Task: estimate the BEEF-vdW result for YZnGa (P63/mmc).
Answer: DOS within ~0.2 eV of E$_F$ 0.460 states/eV per atom

Task: estimate the TPSS result for ordered Mg$_{0.2}$Cd$_{0.4}$Hg$_{0.4}$Te (Imm2).
Answer: electron effective mass 0.05 m_e